Calculated properties

r2SCAN gives Bi2TlK3S6 (space group C2/m, monoclinic) a r2SCAN gap without the coupling of 1.40 eV.
r2SCAN gives NaAcPdO3 (space group Immm) a mean Bader basin volume (Na) of 8.0 Å³, a mean Bader basin volume (Pd) of 15.9 Å³, a mean Bader basin volume (Ac) of 20.7 Å³ and a mean Bader basin volume (O) of 13.2 Å³.
r2SCAN gives In9Co2Sr (space group P6/mmm, hexagonal) a states at the Fermi level per eV per atom of its element (Sr 4d) of 0.18, a states at the Fermi level per eV per atom of its element (Co 3d) of 0.42, a states at the Fermi level per eV per atom of its element (In 5s) of 0.031 and a states at the Fermi level per eV per atom of its element (In 5p) of 0.12.
r2SCAN shifted to the HSE06 gap predicts that MgTl2SiS4 (space group I-42m, tetragonal) has a computed onset above band gap of 0.80 eV, an onset of direct absorption at 10 per μm of 2.63 eV, a direct absorption at 589 nm of 0.46 per μm and an efficiency of an ideal solar cell 0.5 μm thick by direct absorption of 11.9 %.
r2SCAN predicts that alpha-Al2S3 (space group P61) has a mean Bader basin volume (Al) of 5.1 Å³ and a mean Bader basin volume (S) of 32.2 Å³.
r2SCAN predicts that AuPd4Y5 (space group P4/mmm, tetragonal) has a volume of 21.7 Å³ per atom.
r2SCAN predicts that SrAu2In (space group P63/mmc) has an absorption of a small sphere in water (400 to 700 nm) of 31 μm²/μm³ and an absorption of a small sphere in water (700 to 1350 nm) of 4.7 μm²/μm³.
HSE06 gives NpCs4Cl7 (space group C2/m, monoclinic) a computed least direct gap of 3.79 eV.